rev-vdW-DF2 with spin-orbit coupling predicts that a 4-layer stack of GaSe in AbbA BccB CbbC BaaB stacking (sites lettered from the bottom, anions in capitals) (remark: not checked against measurements) has a valence band maximum relative to the vacuum above (at 0.11 of the way from Γ to K) of -5.433 eV, a share of the valence band maximum on layer 1 from the bottom of 14 %, a share of the valence band maximum on layer 2 from the bottom of 34 %, a share of the valence band maximum on layer 3 from the bottom of 36 %, a share of the valence band maximum on layer 4 from the bottom of 17 % and a conduction band minimum relative to the vacuum above (at Γ) of -4.422 eV.

PBEsol on rescaled r2SCAN geometries predicts that cleavage through a sheet of Mn on Ru sites in the (0001) plane of Ru (space group P63/mmc) (3.95 Mn per nm² or 1 per 4 primitive cells of the plane, neutral cell, cut between atomic planes 2.13 Å apart) (remark: the same calculation in r2SCAN missed its lab check) has a change in the relaxed work of separation per Mn atom (its segregation energy from the crystal to the new surface, negative if it embrittles) of -0.10 eV and a relative change in the relaxed work of separation (from the pure crystal's) of -1.0 %.

optB86b-vdW on r2SCAN geometries predicts that vacancy-mediated migration of iridium in tantalum nitride (TaN) (space group P6̄2m, hexagonal) (on Ta's site, paired with a vacancy of Ta) (remark: not checked against measurements; may not be converged with the cell's size) has a solute-vacancy binding energy (positive if they attract) of 0.04 eV.

rev-vdW-DF2 gives the reaction SiH2Cl2* → SiH2Cl* + Cl* on Si-terminated MnP-type RhSi(011) (axes b < a < c) precovered with 4.4 PF3 per nm² (1.58 nm² cell) a Cl-Si distance in the transition state (breaking bond) of 2.59 Å, a magnitude of the transition state's imaginary frequency (rigid slab) of 85 cm-1, a net Bader charge on the adsorbate in the transition state of -0.27 e and a zero-point correction to the forward barrier of -0.02 eV.